Compound; System; Functional; Remark; log10 of the molecular desorption rate constant in s⁻¹ at 150 °C; log10 of the molecular desorption rate constant in s⁻¹ at 250 °C; log10 of the molecular desorption rate constant in s⁻¹ at 350 °C
bare TiN(100); "Mo(CO)6 adsorbed on a full inhibitor layer of pivalic acid (bound by tBuCOOH → C5H9O2* + ½ H2; 3.9 per nm²), 1.78 nm² cell"; transition-state theory on optB88-vdW//r²SCAN+rVV10; "not checked against measurements; its electronic state is in doubt; the reference layer relaxed to a lower form; with estimated vibrations"; 11.5; 12.4; 13.1